Computed values

## Sn2O(C4O4)·H2O (C2/m, monoclinic)
r2SCAN+rVV10 results
elastic stiffness constant C46: -0.6 GPa